First-principles data

| Compound | Symmetry | System | Method | Remark | Result |
|---|---|---|---|---|---|
| the first transition state in the aqueous cleavage of the Si-N bond of SiH(NH2)2-NHSiH3 (a cluster model of hydrogen-rich nitride or polysilazane) by water | - | 3 further explicit waters, in pure water, associative path; at this point: Si-O forms | ωB97M-V/SMD//B3LYP-D4 | - | Wiberg bond order (WBO) of the silicon–nitrogen bond to the leaving group 0.83; IAO atomic charge at the Si centre 1.50 e; IAO charge on the leaving N -1.19 e; Wiberg bond order of the Si–O bond being formed 0.09 |
| Si2H6 on clean MgO(100) | - | molecularly adsorbed at 0.71 per nm² | r2SCAN+rVV10 | - | distortion energy of the surface on adsorption 0.01 eV; adsorbate strain energy (distortion/interaction analysis) 0.06 eV; E_int between the deformed adsorbate and surface -0.59 eV; E_ads,nl (nonlocal dispersion part of the adsorption energy) -0.25 eV |
| vacant O site in amorphous Ga2O3 | - | 180-atom model no. 1 | HISS + transition-state theory with r2SCAN prefactors | a learned potential made the glass; not checked against measurements; the highest saddle's energy is only estimated | trap-limited defect diffusivity at 100 °C as log10(D in cm²/s), E_F at the CBM, trapping in charge state 0 -44.0; trap-limited defect diffusivity at 200 °C as log10(D in cm²/s), E_F at the CBM, trapping in charge state 0 -34.7; trap-limited defect diffusivity at 300 °C as log10(D in cm²/s), E_F at the CBM, trapping in charge state 0 -28.7; trap-limited defect diffusivity at 400 °C as log10(D in cm²/s), E_F at the CBM, trapping in charge state 0 -24.4 |
| bulk AlF3 | R-3c | etch reaction AlF3(s) + 3 HBr(g) → AlBr3(g) + 3 HF(g) | RPBE//r2SCAN+rVV10 | only r2SCAN+rVV10 has a lab check's verdict | overall energy of reaction per atom etched 2.40 eV |
| nickel disilicide | - | type A step (close-packed edge, {100}-type riser) between (111) terraces, fluorite-type, no reconstruction, one-trilayer-high step from the (223) vicinal surface, 15.4 Å wide terraces with full Si-Ni-Si termination, edge termination ranked third in stability by PBEsol at the midpoint of the chemical potential range, minimum coordination number 4 (on Ni), Si-deficient by 1 atom per period with respect to the crystal and its terraces | RPBE on rescaled PBEsol geometries | rough, as it depends on the slab's thickness; such dipoles came out smaller than the few measured ones | electric dipole moment of one repeat length of step (positive for work function change ΔΦ < 0) 0.133 D |
| α-cristobalite SiO2(101) with 4.9 single silanols per nm² | - | band of the O-H stretch of weakly hydrogen-bonded OH bonded to Si (the lower in wavenumber of 2 such; one mode per cell) at the reacting site after the step O-H* + HfBr4 → O-HfBr3* + HBr, 1.6 nm² cell | GGA-PBEsol | not checked against measurements; the product may have lower forms; rough, from few k-points | in-plane infrared intensity I_x + I_y per cell 840 km/mol |
| clean tungsten (110) surface | - | full inhibitor layer of 1,2,4-triazole (bound by triazole → C2H3N3*), lateral cell area 1.48 nm², 2.7 molecules per square nanometre | r2SCAN+rVV10 | sensitive to the site | maximum gap diameter in the layer after loss of its most weakly bound molecule 5.7 Å; fraction of the surface shadowed by the molecules' van der Waals spheres 0.72; D_max of the openings in the layer 3.0 Å; mean height of the topmost atoms of the molecules above the surface 2.8 Å |
| Si2ON2 | Cmc21 | Ga on Si's site, in the growth that favours it most, with chemical potentials relative to the elements of -0.27 eV for Ga and -1.69 eV for Si | r2SCAN with HSE06 band edges + a polaron self-interaction correction | not checked against measurements | formation energy at the VBM for charge state 0 2.74 eV |
| amorphous In-Ga-Zn oxide (In:Ga:Zn = 4:2:3) | - | O atom (bonded to 4 Zn; 3.32 Å from the defect) at an O vacancy (charge 0; the missing O was bonded to 1 In, 1 Ga and 1 Zn; nearest metals Ga at 1.5 Å, Zn at 1.6 Å, In at 2.1 Å, In at 3.2 Å and In at 3.4 Å) | r²SCAN | such values missed their lab check; a learned potential made the glass | ¹⁷O NMR quadrupolar coupling parameter C_Q -2.65 MHz; quadrupolar asymmetry parameter η_Q 0.55 |
| gas-phase dissociative ionization e⁻ + TiCl3(OMe) → TiCl3 + OCH3⁺ (rearranged) + 2 e⁻ | - | - | CCSD(T)//ωB97X-D3(BJ) | not checked against measurements; some of this molecule's thresholds have a large triples correction | E_th (thermochemical, 0 K) 11.46 eV |
| gas-phase dissociative ionization e⁻ + SiCl3(OMe) → SiCl2(OMe) + Cl⁺ + 2 e⁻ | - | - | ωB97M-V//ωB97X-D3(BJ) | not checked against measurements | E_th (thermochemical, 0 K) 17.88 eV |
| gaseous TaCl2(NH2)⁺ | - | doublet, cation of: amidodichlorotantalum | ωB97X-D3(BJ) | - | Hirshfeld charge of the tantalum atom 0.85 e; Hirshfeld charge q(Cl) per atom 0.02 e; Hirshfeld charge on the NH2 ligand 0.11 e; Hirshfeld spin population on the Ta atom 0.99; spin population (Hirshfeld) of each chlorine atom 0.01; spin population of the amido fragment from Hirshfeld analysis -0.01 |
| otherwise clean GaN(10-10) | - | band of the bend of NH bonded to three Ga (2 modes per cell) at the reacting site before the step H* + H* → H2(g) (at two bonded surface atoms (Ga-H and N-H)), cell area 1.3 nm² | r2SCAN+rVV10 | not checked against measurements | IR intensity per cell with the field normal to the surface 6.2 km/mol |
| hydroxylated monoclinic HfO2(-111) surface (2.3 terminal OH/nm², 2.3 bridging OH/nm²) | - | C atom (in C3H8HfN; bonded to 3 H and N) of the adsorbed product of the step O-H* + (O)2Hf(NEtMe)2* → (O)3Hf(NEtMe)* + HNEtMe (earlier: Hf(NEtMe)4 binds at O-H and loses NEtMe as HNEtMe, then the grafted group loses NEtMe as HNEtMe to another O-H), adsorbate coverage of 0.76 per nm² | r2SCAN+rVV10 | the product may have lower forms | d_min(C–H) 1.09 Å; maximum C–H bond length 1.10 Å; d_C-N 1.45 Å; z − z(top heavy atom of the adsorbate-free surface) 3.5 Å |
| Y adatom on free-standing monolayer 2H-MoSe2 | - | - | r2SCAN+rVV10+SOC | such values missed their lab check | transition level ε(+2/+1) measured from the VBM 0.00 eV; transition level ε(+2/+1) measured down from the CBM 1.46 eV; position of the +2/+1 defect transition level relative to E_vac -5.48 eV |
| gas-phase formation of SiHCl3 and SiH3Cl from SiCl4 and SiH4 via ligand exchange | - | - | ωB97X-D3(BJ) | - | d(Si–H) of the new bond in the first product 1.47 Å; Mayer bond order of the new Si-H bond in the first product 0.94; Si Hirshfeld charge (first product) 0.35 e; distance between the newly bonded Si and Cl atoms in the second product 2.05 Å; Mayer's bond order for the new silicon-chlorine bond in the second-listed product 1.13; Hirshfeld charge on Si in the second product 0.34 e |
| aqueous Ge-Si scission with HF as the etching species (GeH(SiH3)(OH)-SiH3 cluster for SiGe) | - | extra explicit waters: 3, etchant: 1 M, mechanism: associative | PBE0-D3(BJ)/SMD//B3LYP-D4 | this method missed its lab check | ΔG of the reactant complex vs. separated reactants (25 °C) 11.8 kJ/mol; ΔG‡(TS1) relative to separated reactants (Ge–F formation + 4 H transfers, 25 °C) 61.7 kJ/mol; ΔG(separated reactants → intermediate adduct) at 25 °C 14.0 kJ/mol; Gibbs free energy of TS2 (Ge–Si bond cleavage with 2 H transfers) relative to the separated reactants at 25 °C 154.8 kJ/mol; relative free energy of the product complex (PC) at 25 °C, with the sum of the isolated reactants set to zero 7.4 kJ/mol |
| gaseous ZrF4 | - | name: zirconium tetrafluoride | PBE0-D3(BJ)//ωB97X-D3(BJ) | not checked against measurements | adiabatic IE 13.65 eV; adiabatic electron affinity E_ea 0.55 eV; anion vertical electron detachment energy (VEDE) 1.89 eV |
| non-crystalline In-Ga oxide of metal composition In:Ga = 1:1 | - | H atom (neighbours In at 1.81 Å (which has 5 O), In at 1.99 Å (5 O); nearest O at 2.65 and 2.88 Å) at an O vacancy holding one H (charge +1; as H on metal; the missing O was bonded to 3 In; nearest metals In at 2.0 Å, In at 2.2 Å, In at 2.5 Å, Ga at 3.4 Å and In at 3.4 Å) | LAK on r2SCAN geometries | such values missed their lab check, which had only other elements; a learned potential made the glass | C_Q(²H) 0.071 MHz; quadrupolar asymmetry parameter η_Q 0.16 |
| WCl6(ads) on clean Ru(0001) | - | molecularly adsorbed at 0.99 per nm² | r2SCAN+rVV10 | at best metastable, as a reacted form is lower in r2SCAN+rVV10 | min. d(W–Ru), adsorbate W to surface Ru 3.00 Å; min. d(Cl–Ru), adsorbate Cl to surface Ru 2.37 Å; largest change in d(W–Cl) from the free to the adsorbed molecule 0.205 Å |
| tantalum nitride | P-6m2, #187 | WC-type, [0001] tension under a constant hydrostatic pressure of 8 GPa, other stress components relaxed, stress and strain relative to the hydrostatic state | r²SCAN | past the first instability in r2SCAN | ΔV/V_0 at 17.5% tensile strain 12.9 %; ΔV/V_0 at 20% tensile strain 15.0 %; ΔV/V_0 at 22.5% tensile strain 17.2 %; ΔV/V_0 at 25% tensile strain 19.5 %; ΔV/V_0 at 27.5% tensile strain 21.8 %; ΔV/V_0 at 30% tensile strain 24.1 % |
| reaction 2 RuCp2(g) + 3 SiH3N(CH3)2(g) → Ru2Si3(s) + 3 CH3NCH2(g) + 10 C2H2(g) + 6 H2(g) | - | - | ωB97M(2) with measured sublimation enthalpies and rev-vdW-DF2's formation energy of the solid | the same calculation in ωB97M-V missed its lab check | ΔH_r at 298 K 21.09 eV |
| amorphous InGaZnO4 surface with OH at an areal density of 6.9 nm⁻² | - | C atom (in C10H31N5Ta; bonded to 3 H and N; one of 10 alike) of reacted Ta(NMe2)5 (turned into C10H31N5Ta (with H from the slab, on Ga and O)), adsorbate coverage of 0.86 per nm² | PBEsol ΔSCF on r2SCAN+rVV10 geometries | its lab check passed, but had no case like this; one small patch, and a learned potential made the glass; the surface is metastable, as it has a lower form; other products may be lower | C 1s BE (vs. E_vac of the adsorbate-free surface, one-point calibration to experiment) 290.53 eV |
| non-crystalline In-Zn oxide of metal composition In:Zn = 1:3 | - | O atom (bonded to 4 Zn; 3.46 Å from the defect) at an O vacancy (charge +2; the missing O was bonded to 1 In and 3 Zn; nearest metals Zn at 1.7 Å, In at 2.0 Å, Zn at 2.6 Å, Zn at 3.1 Å and Zn at 3.2 Å) | HSE06 on r2SCAN geometries | such values missed their lab check; a learned potential made the glass | ¹⁷O NMR quadrupolar coupling parameter C_Q 1.64 MHz |